tetragonal TaCoAl5 in P4/mmm by PET-OMat-S (machine-learned potential) => bulk elastic modulus 118 GPa
alpha-TiCl3 in R-3 by TPSS => net magnetization 0.25 μB/atom
Rb2CuAgHfTe4 in C222, at 4 GPa by SCAN0 => calculated energy band gap 2.53 eV
Zr4C2PSe in P-6m2, on the lattice of Ti4C2PSe by PBEsol => c33 626.6 GPa, c44 303.8 GPa, Poisson's ratio (Voigt–Reuss–Hill average) 0.309, polycrystalline longitudinal sound velocity 8.731 km s⁻¹, S-wave velocity of the polycrystalline material 4.586 km s⁻¹, Debye temperature derived from elastic moduli 655.7 K
rhombohedral LaYScAlO6 in R3, -1% uniaxial strain along [11-20] by r2SCAN (remark: doubtful) => electron band mass 3.35 m0
tetragonal Ni12AlSi3 in P4/mmm, +4.5% uniaxial strain along [001] by PBEsol => mean atomic volume 10.7 Å^3/atom
monoclinic HfSn4S8Se2 in C2/m, -3% biaxial strain in the (001) plane by SevenNet-l3i5+D3(BJ) (machine-learned potential) => mean atomic volume 22.3 Å^3/atom
inverse perovskite Sc3InN, at 6 GPa by HSEsol => density of states within about 0.2 eV of the Fermi energy 0.357 states/eV per atom
corundum-type Mg4Ta2O9 in P-3c1, +0.75% biaxial strain in the (0001) plane by PBEsol => strain energy 1.138 meV/atom, mean biaxial stress (tension positive) 2.568 GPa
tetragonal Ru2CoNiAl4 in P4mm by rVV10 => density of states within about 0.2 eV of the Fermi energy 0.585 states/eV per atom
rhombohedral Co3Zn4 in R-3m, on the lattice of Ir3Zn4 by PBEsol (remark: doubtful: a control may not isolate what it is meant to, or may not be quite as described) => density of states within about 0.2 eV of the Fermi energy 1.479 states/eV per atom, spin polarization near the Fermi level -65.97 %, c11 92.34 GPa, c12 60.41 GPa, c13 24.44 GPa, c33 90.62 GPa
SrB2PtO6 in R-3, -3.6% biaxial strain in the (0001) plane by HSE06 => calculated energy band gap 4.28 eV